| Crystal | Symmetry | Case | Theory | Remark | Total magnetic moment per cell [Bohr magnetons] | Maximum local spin moment [Bohr magnetons] |
|---|---|---|---|---|---|---|
| HfV2WO10 | P4, no. 75 | Si on the vanadium site, 1 in every 4 substituted | vdW-DF-C09 | doubtful: the run may have ended in a false, metastable or unconverged electronic or spin state | 0.121 | 0.038 |
| vacancy-ordered double perovskite Rb2HfCl6 | Fm-3m | Ta substituting for Hf, 1 in 4 | r²SCAN | - | 1 | 0.646 |